optB88-vdW predicts that TiTaRuAl5 (P4/mmm) has a density of states N(E) averaged over approximately E_F ± 0.4 eV of 0.657 states/eV per atom.
HSE06 predicts that a neutral Pd-on-Ge antisite defect in Y2PdGe2 (P4/mbm) (30-atom cell) has a density of states N(E) averaged over approximately E_F ± 0.4 eV of 0.468 states/eV per atom.